formula, symmetry, functional, remark, energy of mixing from TaC and TaP in the Fm-3m structure [meV/atom]
Ta4C3P, #221, PET-OMat-S (machine-learned potential), doubtful: the cell and its end members may not have kept one structure, 277.3